Simulation summary

According to PBE+D3(BJ), cubic Cl6 K1 Nb1 (space group F-43m, no. 216) has a bulk modulus of 12 GPa.
At the MACE-MPA-0 (machine-learned potential) level, tetragonal Mn1 Na1 P1 (space group P4/nmm, no. 129) shows a bulk modulus of 38 GPa.